Simulation summary

amorphous In-Ga-Zn oxide (In:Ga:Zn = 3:1:1), O atom (bonded to 2 In and 1 Ga; 3.47 Å from the defect) at interstitial H (charge +1; as a hydroxyl; nearest metals In at 2.3 Å, In at 2.6 Å, In at 2.7 Å, In at 2.9 Å and In at 3.3 Å) by HSE06 on r2SCAN geometries (remark: such values missed their lab check; a learned potential made the glass; includes a lasting rearrangement of the glass) -> ¹⁷O quadrupolar coupling constant C_Q 5.24 MHz
alpha-Al2O3 (R-3c), Y on Al's site next to a vacancy of O, charge +1, spin 1/2, about C1 symmetry, nucleus: Y with 9 O at 2.07 to 3.04 Å, part of the defect, 3.06 Å from the atom with the most spin by DD-PBE0 on HSE06 geometries (remark: the isotropic part lacks core polarization) -> ⁸⁹Y Fermi contact coupling a_iso -142 MHz, anisotropic ⁸⁹Y hyperfine parameter b (A∥ = a + 2b) -12.5 MHz
wurtzite gallium nitride (No. 186), (Sn_Ga + H_i) complex, charge +1, spin 1/2, about Cs symmetry, nucleus: N with 3 Ga at 1.95 to 1.96 Å and 1 Sn at 2.07 Å, 2.07 Å from the atom with the most spin, mean of 2 alike by DFT-HSE06 (remark: this charge is never the stable one) -> atomic p spin population ρ_p (PAW sphere) 0.066 electrons
Ge dangling bond with mixed back-bonding (two Si, one Ge) near SiO2-covered relaxed Si0.5Ge0.5(001), 1.4 Å into the Si0.5Ge0.5 from interface 1, total charge +1, reaction: Ge-H + H on an anion → bare Ge + H2 by DFT-HSE06 (remark: one path at one site in one model; this method missed its lab check) -> activation energy for the reverse reaction, E_a,r 0.39 eV
ZrSi2 (zirconium disilicide) (No. 63), Mo solute, rich limits from the elemental reference phases or the onset of spontaneous vacancy formation, neglecting secondary compound phases by optB86b-vdW on r2SCAN geometries (remark: the same calculation in r2SCAN missed its lab check; this route is in doubt) -> equilibrium activation energy for diffusion by the Zr vacancy mechanism, relative to its most stable site (Zr-rich limit) 9.08 eV, Si-rich equilibrium activation enthalpy of diffusion via V_Zr, with its most stable site as the zero of energy 5.74 eV
parallel-plate capacitor of wurtzite-type Ga0.67Sc0.33N(0001) with both Ag(111) plates grounded, thickness 8 cation planes, cation-ordered alloy (zigzag chains of the less abundant cation), fcc-Ag strained in plane to the ferroelectric, atomically sharp interfaces, monodomain by LDA on r2SCAN+rVV10 geometries (remark: the same calculation in HSE06 missed its lab check) -> n-type SBH (polarization away from the interface) 2.16 eV, Φ_n (P pointing toward the interface) 1.44 eV, hole barrier height for polarization directed away from the interface 0.90 eV, p-type Schottky barrier with polarisation pointing towards the interface 1.61 eV
parallel-plate capacitor of wurtzite-type Al0.67Sc0.33N(0001) with both Mo(110) plates grounded, 8 cation planes thick, ordered alloy with zigzag chains of the rarer cation, bcc Mo strained to fit the film, abrupt single-domain model, with Pt in place of the metal of the electrode's first plane at its top interface, polarized away from the top interface, at the interface that the polarization points toward by r2SCAN+rVV10 (remark: not checked against measurements; an electrode reconstructed) -> 2D density of Al(film)···Mo(electrode) close contacts 18.1 per nm², min. contact length (film Al to electrode Mo) 2.77 Å, average length of interfacial contacts between Al atoms of the film and Mo atoms of the electrode 2.98 Å, 2D density of Sc(film)···Mo(electrode) close contacts 15.7 per nm², min. contact length (film Sc to electrode Mo) 2.78 Å, average length of interfacial contacts between Sc atoms of the film and Mo atoms of the electrode 3.44 Å
originally bare monoclinic HfO2(-111) to which HF has been added at 0.8 per nm², recoil ejection of Hf from the surface, Hf pushed directly away from the surface along its normal, 6 Hf-O and 1 Hf-F bonds holding it, 1.71 Å beneath the uppermost atom, 1.31 nm² cell at 0 K by r2SCAN molecular dynamics (remark: not checked against measurements; may be off, as the trajectory didn't conserve energy well; it passes close to another atom) -> recoil ejection threshold for Hf leaving as HfFO(OH) 24.2 eV
ZrSiO4 (I41/amd), P on Si's site next to a vacancy of Si, charge 0, spin 1/2, about Cs symmetry, nucleus: Si with 4 O at 1.62 to 1.64 Å, 3.38 Å from the atom with the most spin by r2SCAN on HSE06 geometries -> spin-up minus spin-down electron count in the atom's Voronoi cell 0.000 electrons
Ga7AlAs8 (F-43m), Rh on Ga's site, an ordered alloy, on the 4a site with 4 As neighbours at a mean 2.46 Å by DD-RSH-CAM -> distance between Rh and its nearest neighbor As in the -1 charge state 2.35 Å, Rh off-site displacement, q = -1 0.11 Å, distance between Rh and its nearest neighbor As in the -2 charge state 2.41 Å, Rh off-site displacement, q = -2 0.15 Å
amorphous InGaZnO4 with 6.9 OH per nm², surface O atom (bonded to Ga, and to Ta of the adsorbate; 0.6 Å above the adsorbate-free surface's top heavy atom) beside the adsorbed product of the step O-H* + O-Ta(NtBu)(NEt2)2* → (O)2Ta(NtBu)(NEt2)* + HNEt2 (earlier: Ta(NtBu)(NEt2)3 binds at O-H and loses NEt2 as HNEt2), coverage 0.86 per nm² by PBEsol ΔSCF on r2SCAN+rVV10 geometries (remark: its lab check passed, but had no case like this; one small patch, and a learned potential made the glass; the surface is metastable, as it has a lower form; the product may have lower forms) -> O 1s core ionization energy (relative to the vacuum level of the surface with no adsorbate, calibrated using one experimental peak) 534.76 eV, O 1s relative binding energy (substrate line set to zero) 0.12 eV
amorphous indium gallium zinc oxide with an atomic ratio of In:Ga:Zn = 4:2:3, hydroxyl's O at interstitial H (charge +1) by LAK with a full core hole on r2SCAN geometries (remark: such values missed their lab check; a learned potential made the glass; some sites aren't minima in HSE06; some sites include a lasting rearrangement of the glass) -> O K-edge XAS centroid (528–548 eV, 1 eV broadening, calibrated to the measured ZnO peak, averaged over the 4 O sites bonded to 3 In) 539.19 eV, ΔE_onset at the O K absorption edge (same atom, with defect minus without), mean over 24 sites 1.89 eV, chemical shift of the O K absorption edge onset relative to the same atom with no defect (bottom of the range over 24 sites) 1.04 eV, edge-onset shift ΔE in the O K-edge absorption spectrum versus the same atom in the defect-free host, highest of 24 sites 2.60 eV, O K-edge NEXAFS onset shift scatter (1σ, N = 24 sites) 0.39 eV
indium interstitial in amorphous Ta3N5, averaged over the lowest-energy site in each cell by r2SCAN+rVV10 on r2SCAN geometries (remark: not checked against measurements; a learned potential made the glass; charge or spin leaves the guest in some cells; a charge between them is left out, as it didn't stay on the guest) -> charge-state transition level (3+/+) referenced to the VBM 1.32 eV
Ca/Zr co-doped BaTiO3 perovskite (6 Ca replacing Ba and 6 Zr replacing Ti per 8 f.u.), unstressed Cc phase, one quasi-random configuration, a ≤ b ≤ c in the pseudocubic frame by PBEsol on r2SCAN+rVV10 geometries (remark: not checked against measurements) -> ⟨Z*_aa⟩ of O -2.81 e, mean Born charge of oxygen in the b direction -2.81 e, mean Born effective charge Z*_cc of O -2.75 e
H-terminated Ge(110) (one H per top Ge atom) with 8.8 H per nm² replaced by Br, reaction H(surface) + 1/2 Br2(g) → Br(surface) + 1/2 H2(g), 1.36 nm² surface cell by HSE06//r2SCAN+rVV10 (remark: r2SCAN+rVV10 missed its lab check on metals; a rebuilt layer, which a real surface needn't reach) -> mean energy change of the reaction on going from zero to this coverage -0.90 eV
interstitial O atom in the vicinity of the a-Al2O3/a-SiO2 interface, a-Al2O3, distance to interface 1 = 2.6 Å, q = +1: bonds to 1 Al + 1 Si, q = -2: bonds to 1 Al + 1 Si by DFT-r2SCAN (remark: one site in one model; shallow levels aren't counted; includes a wider rearrangement of the stack; the defect moves or rebonds away from this site; its depth differs with its charge) -> thermodynamically stable charge state with E_F at the valence band maximum of amorphous Al2O3 -1 e, thermodynamically stable charge state for E_F at the a-Al2O3 CBM -2 e